First-principles data

Ag25Bi3O18 (space group P-3), Bi vacancy, site 1b at 0 0 0.5, in equilibrium with the phases into which the crystal would decompose | r2SCAN with HSE06 band edges (remark: further charges may be stable) | formation energy with the Fermi level at midgap: 2.72 eV
ZnRh$_{2}$Se$_{4}$ (space group Fd-3m) | r2SCAN with HSE06 band edges | p-type doping limit above the VBM: 0.08 eV | n-type doping limit below the CBM: 0.09 eV